Calculated properties

Task: estimate the PBEsol result for MgZnSe2 (P3m1) (-1.5% biaxial strain in the (0001) plane).
Answer: bulk modulus B_0 60 GPa